Calculated properties

We ran DFT-r2SCAN on Ag2PdO3 in P6_3cm, #185 and found that its r2SCAN-BTE phonon thermal conductivity at 300 K, maximised over all directions is 3.37 W m-1 K-1.
We ran r2SCAN+rVV10 on Sc2HfS5 in C2/m, #12 (temperature: 300) and found that its r2SCAN-BTE phonon thermal conductivity at 300 K, maximised over all directions is 9.62 W m-1 K-1, its isotopically pure average lattice thermal conductivity at 300 K (r2SCAN, BTE) is 6.34 W m-1 K-1, its four-phonon scattering rate of heat-carrying phonons normalized to their total rate at 300 K (Boltzmann equation, r2SCAN functional) is 6.0 %, its mean free path above which phonons carry half of the heat at 300 K (Boltzmann transport, r²SCAN) is 56.1 nm, its lattice thermal conductivity along the a axis at 300 K from the Boltzmann transport equation with r2SCAN is 3.42 W m-1 K-1 and its lattice thermal conductivity along the b axis at 300 K (BTE, r2SCAN) is 9.62 W m-1 K-1.
We ran DFT-r2SCAN on ZnSb2 in P2_1/c, #14 (temperature: 300) and found that its r2SCAN-BTE phonon thermal conductivity at 300 K, maximised over all directions is 8.80 W m-1 K-1, its isotopically pure average lattice thermal conductivity at 300 K (r2SCAN, BTE) is 6.80 W m-1 K-1, its four-phonon scattering rate of heat-carrying phonons normalized to their total rate at 300 K (Boltzmann equation, r2SCAN functional) is 11.3 %, its mean free path above which phonons carry half of the heat at 300 K (Boltzmann transport, r²SCAN) is 147.8 nm, its lattice thermal conductivity along the a axis at 300 K from the Boltzmann transport equation with r2SCAN is 5.66 W m-1 K-1 and its lattice thermal conductivity along the b axis at 300 K (BTE, r2SCAN) is 5.85 W m-1 K-1.
When Be3Sn2P4Se in P1, #1 is calculated with DFT-r2SCAN, the r2SCAN-BTE phonon thermal conductivity at 300 K, maximised over all directions is 24.71 W m-1 K-1.